First-principles data

With M06-SX, we obtain for Ga5Al3Sb7As (space group Pm) (remark: doubtful: it includes the strain energy of another functional's geometry) an energy relative to the composition-weighted average of Ga5Al3Sb8 and Ga5Al3As8 in their Amm2 forms of 19.41 meV atom⁻¹.